First-principles data

compound; symmetry; system; theory; remark; result
WMoS4; -; sheet, -1% uniaxial strain in its plane, at right angles to a shortest lattice vector; GFN1-xTB (tight binding); -; "energy relative to the unstrained cell 0.910 meV/atom; uniaxial stress, positive in tension -0.978 N/m"
Zr2NTe; Pmm2; -; LDA; doubtful; mean Fermi velocity 2.977 10⁵ m/s